{"formula": "CuGeZn", "sg": "F-43m", "case": "lattice fixed to that of AuZnGe", "xc": "AM05", "lowest optical phonon at the zone centre (negative if imaginary) [cm⁻¹]": 92.54}
{"formula": "Ag3Ti5", "sg": "P-4m2", "xc": "EAM (force field)", "lowest optical phonon at the zone centre (negative if imaginary) [cm⁻¹]": 63.44}
{"formula": "Al2InP3", "sg": "P3m1", "xc": "PBEsol", "lowest optical phonon at the zone centre (negative if imaginary) [cm⁻¹]": 63.13, "mean lattice thermal conductivity at 300 K [W/(m K)]": 30.16, "lattice thermal conductivity across the c axis at 300 K [W/(m K)]": 36.28, "lattice thermal conductivity along the c axis at 300 K [W/(m K)]": 17.92, "mean lattice thermal conductivity at 300 K with a single isotope of each element [W/(m K)]": 30.23}
{"formula": "gamma-InSe", "sg": "R3m", "xc": "PET-OMat-S+D3(BJ) (machine-learned potential)", "lowest optical phonon at the zone centre (negative if imaginary) [cm⁻¹]": 39.26}
{"formula": "Al3AsIn4Sb6", "sg": "R3m", "xc": "PBEsol", "lowest optical phonon at the zone centre (negative if imaginary) [cm⁻¹]": 21.83}
{"formula": "SrAl2Si2O8", "sg": "P-3", "xc": "r2SCAN", "lowest optical phonon at the zone centre (negative if imaginary) [cm⁻¹]": 109.6, "mean lattice thermal conductivity at 300 K [W/(m K)]": 7.064, "lattice thermal conductivity across the c axis at 300 K [W/(m K)]": 8.049, "lattice thermal conductivity along the c axis at 300 K [W/(m K)]": 5.092, "mean lattice thermal conductivity at 300 K with a single isotope of each element [W/(m K)]": 7.086}
{"formula": "AlMo2", "sg": "I4/mmm", "xc": "EAM (force field)", "remark": "doubtful: it relaxed to a cell whose proportions differ from the given one's by over 8%", "lowest optical phonon at the zone centre (negative if imaginary) [cm⁻¹]": 154.6}
{"formula": "InAl2P2N", "sg": "P3m1", "xc": "PET-OMAD-S (machine-learned potential)", "lowest optical phonon at the zone centre (negative if imaginary) [cm⁻¹]": 69.06, "mean lattice thermal conductivity at 300 K [W/(m K)]": 25.41, "lattice thermal conductivity across the c axis at 300 K [W/(m K)]": 29.57, "lattice thermal conductivity along the c axis at 300 K [W/(m K)]": 17.07, "mean lattice thermal conductivity at 300 K with a single isotope of each element [W/(m K)]": 25.45}